Simulation summary

compound, symmetry, system, functional, result
orthorhombic Tl2NiAlF7 (thallium nickel aluminum fluoride), "Imma, #74", -, DFT-r2SCAN, largest spin moment on one atom 1.780 μB
rhombohedral Ba2STe, "R-3m, #166", +1.5% biaxial strain in the (0001) plane, DFT-PBEsol, lowest optical phonon at the zone centre (negative if imaginary) 71.00 cm⁻¹
Mo3WS5Se3, P3m1, +1.6% biaxial strain in the (0001) plane, PBE+D3(BJ), volume 18.6 Å³/atom
tetragonal SnCSi6, "P-42m, #111", -, DFT-PBEsol, volume 18.6 Å³/atom
monoclinic BiMn2VO7 (bismuth manganese vanadium oxide), "Cm, #8", +1% biaxial strain in the (001) plane, DFT-PBE, longest distance from Mn to its first shell of neighbours 2.151 Å; strain normal to the (001) plane -0.696 %
rhombohedral TlSbPF, "R3m, #160", +0.75% uniaxial strain along [1-100], rev-vdW-DF2, lattice constant a 3.884 Å; lattice constant c 21.94 Å; density 6.569 g/cm³; mean distance to the nearest neighbour 2.608 Å; shortest distance from F to its first shell of neighbours 2.582 Å; longest distance from F to its first shell of neighbours 2.586 Å
cubic intermetallic Ta6AgAl, "Pm-3, #200", +0.75% biaxial strain in the (001) plane, SCAN, theoretical band gap 0.00 eV
rhombohedral CdMnSe2 (cadmium manganese selenide), "R-3m, #166", +0.75% uniaxial strain along [0001], DFT-PBE, "density of states within about 0.4 eV of the Fermi level 0.152 states/eV per atom; largest spin moment on one atom 4.254 μB; energy relative to the unstrained cell 0.318 meV/atom; uniaxial stress, positive in tension 0.559 GPa"
trigonal Zr2S3Se, "P3m1, #156", -, DFT (LDA), volume 21.6 Å³/atom
tetragonal NiSi3P4, "I-42m, #121", -, DFT-PBE, theoretical band gap 0.31 eV
CrSSe, P3m1, +0.5% biaxial strain in the (0001) plane, rev-vdW-DF2, volume 18.4 Å³/atom
KSc2AgS4, P2/m, -, PET-MAD-S 1.6 (machine-learned potential), shear modulus (Hill average) 21.01 GPa; Young's modulus (Hill average) 56.10 GPa